Task: estimate the r²SCAN+rVV10//rev-vdW-DF2 result for the reaction Ni(dmap)2* → Ni(dmap)* + dmap* on Ni/Si-terminated NiSi(111) precovered with 7.8 Ni per nm² (1.54 nm² cell, dmap: 1-dimethylamino-2-propoxide) (remark: the same calculation in rev-vdW-DF2 missed its lab check on clean surfaces' barriers; the barrier may be too high, as the path starts above the reactants' lowest state; the clean surface was searched harder than the layer; DFT didn't follow the whole path; it binds differently on the clean surface).
Answer: transition-state energy relative to that on the clean surface, both referenced to the gas phase 1.33 eV

Q: What does HSE06-D3(BJ)//r²SCAN+rVV10 give for the reaction Ta-O-H* + TiCl4 → Ta-O-TiCl3* + HCl (next cycle's ligand exchange; following O-H* + TaCl5 → O-TaCl4* + HCl and then O-TaCl4* + H2O → O-TaCl3(OH)* + HCl and then O-TaCl3(OH)* + H2O → O-TaCl2(OH)2* + HCl and then O-TaCl2(OH)2* + H2O → O-TaCl(OH)3* + HCl and then O-TaCl(OH)3* + H2O → O-Ta(OH)4* + HCl; the grafted Ta is bonded to one O and one OH of the surface) on (101)-oriented alpha-cristobalite SiO<sub>2</sub> with a silanol number of 4.9 OH/nm2 (all single silanols) (calculated in a cell of 1.63 square nanometers) (remark: not checked against measurements)?
A: The adsorption energy E<sub>ads</sub> of the reactant (negative = exothermic) is -1.51 eV, the overall reaction energy ΔE (isolated reactants → isolated products) is -0.83 eV, the net energy change for adsorption plus surface reaction, starting from separated reactants and excluding product desorption is -0.81 eV and the energy cost of releasing the product molecule from the surface into the gas phase is -0.02 eV.

Q: What does DFT-r2SCAN give for a Zn atom (bonded to 4 O; 2.53 Å from the defect) at an O vacancy (charge +2; the missing O was bonded to 1 In, 1 Ga and 1 Zn; nearest metals Zn at 1.9 Å, In at 2.2 Å, Zn at 2.5 Å, Ga at 3.1 Å and Zn at 3.4 Å) in a-InGaZnO<sub>4</sub> (cooling rate 270 K/ps) (remark: such values missed their lab check; a learned potential made the glass; includes a lasting rearrangement of the glass)?
A: The ⁶⁷Zn quadrupole coupling C_Q (eQV_zz/h) is 28.7 MHz and the electric-field-gradient (EFG) asymmetry η is 0.17.

Q: What does harmonic transition-state theory on rev-vdW-DF2 give for the decomposition of adsorbed Ir(Me-amd)(CO)<sub>2</sub> into Ir(CH<sub>3</sub>NC(CH<sub>3</sub>)NCH<sub>2</sub>)(CO)<sub>2</sub>* plus H* on iridium ((111) facet) preloaded with 5.6 CO per square nanometre (1.61 nm² cell, Me-amd: N,N'-dimethylacetamidinate) (remark: this method missed its lab check on clean surfaces' barriers; any barrier to entering the layer is left out; may be too fast, as any rise to the separated fragments isn't counted)?
A: The base-10 logarithm of the reaction probability per incident gas molecule at 300 °C, if not blocked by the layer is 0.0.

Task: estimate the DFT-r2SCAN result for molybdenum phosphide (space group P-6m2) (WC-type crystal, [0001] tensile test, cell otherwise free to relax).
Answer: bond distance r_Mo–P (bond with the largest elongation, ε<sub>tensile</sub> = 12.5%) 2.533 angstrom and bond distance r_Mo–P (bond with the largest elongation, ε<sub>tensile</sub> = 15%) 2.549 angstrom

Task: estimate the DFT-r2SCAN result for Cr<sub>Si</sub> in beta-silicon carbide (net spin moment: 1 μB for charge +1, 2 μB for charge 0) (remark: this method missed its lab check).
Answer: (0/+1) charge transition level above the VBM 0.08 eV and (0/+1) charge transition level below the CBM 1.65 eV
In experiments on SiC (4H, P63mc), the defect level below the conduction band is 0.18 eV (for Cr, donor) and the defect level below the conduction band is 0.74 eV (for Cr, donor).

Task: estimate the DFT-PBEsol result for the band of the Si-H stretch of SiH bonded to three Si (one mode per cell) at the reacting site after the step PH3(g) → PH2* + H* (at the two atoms of one dimer (bare Si and bare Si)) on clean Si<sub>0.75</sub>Ge<sub>0.25</sub>(001) with the 2×1 reconstruction (cell covering 2.4 square nanometres) (remark: the product may have lower forms).
Answer: average length of the bonds undergoing the stretching vibration 1.506 angstrom

Task: estimate the r²SCAN+rVV10 result for the reaction Mg(tfac)* + Cl* + Htfac(g) → Mg(tfac)2* + HCl(g) (tfac = trifluoroacetylacetonate) at a top Mg atom (originally bonded to 5 Cl) on (10-14) facet of MgCl<sub>2</sub> (simulation cell with a 1.56 nm² cross-section parallel to the surface) (remark: not checked against measurements).
Answer: energy of reaction for ligand uptake -0.23 eV

Q: What does optB86b-vdW on r²SCAN geometries give for neutral V<sub>Ag</sub> in elemental silver (space group Fm-3m) (remark: not checked against measurements)?
A: The formation energy is 0.95 eV.

Q: What does LC-ωPBE-D3(BJ)/SMD//B3LYP-D4 give for the wet-etch step in which H<sub>3</sub>PO<sub>4</sub> in water breaks the In-O bond of the In<sub>2</sub>O<sub>3</sub> cluster model In(OH)F(H<sub>2</sub>O)-OIn(OH)<sub>2</sub>(H<sub>2</sub>O) (3 added explicit waters, c(etchant) = 1 mol/L, via initial addition of the new group to the metal) (remark: this method missed its lab check; includes the metal's uptake of water; the metal may hold too few waters; forms with a further bridge, which can be much lower, were left out)?
A: The complexation free energy at 25 °C (reactant complex minus separated reactants) is -100.3 kJ/mol, the G(TS1) − G(separated reactants) for In–O formation at 25 °C is -82.2 kJ/mol and the ΔG of the product complex vs. separated reactants (25 °C) is -90.6 kJ/mol.

Task: estimate the PBEsol ΔSCF on r²SCAN+rVV10 geometries result for a surface O atom (bonded to H and Hf, and to Si of the adsorbate; 0.2 Å above the adsorbate-free surface's top heavy atom) beside intact adsorbed SiCl2 on monoclinic HfO<sub>2</sub>(-111) hydroxylated to 2.3 bridged and 2.3 terminal OH groups/nm² (surface coverage 0.76 nm⁻²) (remark: its lab check passed, but had no case like this; at best metastable, as a reacted form is lower).
Answer: BE(O 1s) relative to E<sub>vac</sub> of the surface prior to adsorption (single-line experimental calibration) 537.48 eV and O 1s BE shift from the substrate signal 2.14 eV

Q: What does r²SCAN on r²SCAN+rVV10 geometries give for an O atom (bonded to Mo, and to Si of the surface; O-Mo 1.89 Å, O-surface Si 1.68 Å) of intact adsorbed MoO2Cl2 on bare Si(100) in the p(2×2) buckled-dimer reconstruction (surface coverage 0.85 nm⁻²) (remark: at best metastable, as a reacted form is lower; less sure, as electrons probably drifted into a level that the hole pulls down)?
A: The QTAIM charge of O in the presence of the core hole, including the hole's charge is -0.84 e and the Bader electrons gained by the adsorbate upon core-hole creation (overestimates the charge transfer) is 0.40.

Q: What does collision-limit rate theory on CCSD(T)//ωB97X-D3(BJ) give for the gas-phase reaction Sc(CH<sub>3</sub>O)<sub>2</sub>Cl + CH<sub>3</sub>OH → Sc(CH<sub>3</sub>O)<sub>3</sub> + HCl (remark: the same calculation in ωB97M-V missed its lab check on rates; no saddle was found, and the real rate may be far lower)?
A: The log10 of the upper-bound bimolecular rate constant in cm³/(molecule·s) at 100 °C (high-pressure limit) is -15.8, the log10 of the upper-bound bimolecular rate constant in cm³/(molecule·s) at 200 °C (high-pressure limit) is -14.6, the log10 of the upper-bound bimolecular rate constant in cm³/(molecule·s) at 300 °C (high-pressure limit) is -13.8 and the log10 of the upper-bound bimolecular rate constant in cm³/(molecule·s) at 400 °C (high-pressure limit) is -13.2.

Q: What does LAK on r²SCAN geometries give for an O atom (bonded to 2 In and 1 Ga; 3.35 Å from the defect) at interstitial H (charge -1; as a hydroxyl; nearest metals Ga at 2.3 Å, In at 2.7 Å, In at 2.8 Å, In at 2.9 Å and In at 3.1 Å) in amorphous InGaO_x (In/Ga = 3/1) (remark: such values missed their lab check; a learned potential made the glass; metals trap two of the electrons, and in HSE06 such forms are almost never as stable as charge +1; includes a lasting rearrangement of the glass)?
A: The ¹⁷O QCC (C_Q) is 4.08 MHz.

Task: estimate the DFT-r2SCAN result for an O atom (bonded to 2 In and 2 Zn; 2.89 Å from the defect) at an O vacancy holding two H (charge +2; as one H on metal and a hydroxyl; the missing O was bonded to 2 In and 2 Zn; nearest metals Zn at 1.9 Å, In at 2.2 Å, In at 2.5 Å, Zn at 2.6 Å and Ga at 3.3 Å) in a-In–Ga–Zn–O with cation ratio In:Ga:Zn = 1:1:2 (remark: such values missed their lab check; a learned potential made the glass).
Answer: ¹⁷O QCC (C_Q) -2.52 MHz and electric-field-gradient (EFG) asymmetry η 0.75

Task: estimate the DD-PBE0 result for a single N<sub>2</sub> molecule in an interstitial position in amorphous 1:2 In-Zn oxide (void-adjacent site average) (remark: a learned potential made the glass; not checked against measurements; a lower hop is often missed; one hop doesn't show how mobile it is).
Answer: E<sub>mig</sub> of the lowest-barrier single jump of N<sub>2</sub> at q = 0 1.69 eV